First-principles data

low-density non-crystalline InGaZnO4 (mass density 5.24 g/cm³), O atom (of a hydroxyl; neighbours Zn at 2.00 Å (which has 4 O), Zn at 2.06 Å (4 O), Zn at 2.11 Å (4 O); H at 0.987 Å; 0.99 Å from the defect) at interstitial H (charge +1; as a hydroxyl; nearest metals Zn at 2.4 Å, Zn at 2.4 Å, Zn at 2.7 Å, In at 2.8 Å and Ga at 2.9 Å), 1 eV smearing, energy calibration from the experimental ZnO peak position | r2SCAN with a full core hole (remark: such values missed their lab check; a learned potential made the glass; includes a lasting rearrangement of the glass) | onset of the O K-edge absorption (where the cross-section reaches 0.25 Mb): 533.54 eV | centroid of the O K-edge absorption (over 528 to 548 eV): 539.44 eV | peak energy of the O K-edge absorption (1st of 3 peaks): 536.8 eV | peak energy of the O K-edge absorption (2nd of 3 peaks): 538.5 eV | peak energy of the O K-edge absorption (3rd of 3 peaks): 545.3 eV
the aqueous cleavage of the Sn-O bond of Sn(OH)2F-OSn(OH)3 (a cluster model of SnO2) by HCl, 3 further explicit waters, etchant at 1 mol/L, its parts already together, a path on which the metal first binds the new group | ωB97M-V/SMD//B3LYP-D4 (remark: this method missed its lab check; includes the metal's uptake of water; the metal may hold too few waters; forms with a further bridge, which can be much lower, were left out) | electronic energy of the reactant complex relative to the separated reactants: -185.1 kJ/mol | electronic energy of the first transition state relative to the separated reactants (Sn-Cl forms): -172.1 kJ/mol | electronic energy of the intermediate relative to the separated reactants (with the bond whole and a new group other than water on the metal): -228.0 kJ/mol | electronic energy of the second transition state relative to the separated reactants (Sn-O breaks): -178.0 kJ/mol | electronic energy of the product complex relative to the separated reactants: -195.6 kJ/mol
Mn diffusion along the Σ5 (310)[001] symmetric tilt grain boundary in fcc Ir | RPBE (remark: the same calculation in r2SCAN missed its lab check) | segregation energy from its most stable site in bulk Ir (negative if bound): -0.10 eV
antiparallel bilayer of GaSe-type AlSe midway between AbbA BaaB and AbbA CbbC stacking, stacking sequence read from the bottom up, capital letters denote anions | rev-vdW-DF2 (remark: not checked against measurements; sensitive to the choice of valence shells) | energy relative to AbbA BaaB stacking: 12.72 meV per unit cell | interlayer spacing between the facing atomic planes: 3.380 Å